Simulation summary

ScZrN₂ (space group R3̄m); r2SCAN, for the best-conducting or the mean polarisation; energy of the lowest-lying plasmon mode for the most conducting or the mean polarization: 2.38 eV
Th2Pb (space group I4/mcm), wavelength: 633, thickness: 10; r2SCAN, for the best-conducting or the mean polarisation; energy of the lowest-lying plasmon mode for the most conducting or the mean polarization: 12.75 eV
AuZnAl (space group F4̄3m); r2SCAN, for the best-conducting or the mean polarisation; energy of the lowest-lying plasmon mode for the most conducting or the mean polarization: 3.00 eV
Mg3In (space group I4/mmm), wavelength: 300, thickness: 10; PBEsol, for the best-conducting or the mean polarisation; energy of the lowest-lying plasmon mode for the most conducting or the mean polarization: 11.07 eV